Computed values

triclinic RbFeP3O9 in #1 by hybrid DFT (HSE06) => computed bandgap 3.97 eV
Sm2Co15Ga2 in R-3m by DFT (r2SCAN) => nearest-neighbour spacing d(Co–Co) 2.38 Å, minimum cobalt–gallium bond distance d_min 2.53 Å, minimum samarium–cobalt bond distance d_min 2.89 Å